Simulation summary

We ran r2SCAN+rVV10 on the reaction C2H2(g) → C2H2* (addition to dangling bonds; one C atom bonds to each site) at neighbouring atoms of two dimers in one row (bare Ge and bare Ge) on clean Ge(001)-(2×1) (2.56 nm² slab cell) and found that its distance between C and Ge at the transition state, the shorter of two bonds the reaction forms is 2.16 angstrom, its distance between C and Ge at the transition state, the longer of two bonds the reaction forms is 2.51 angstrom and its lower bound on the imaginary mode frequency at the first-order saddle point is 242 cm^-1.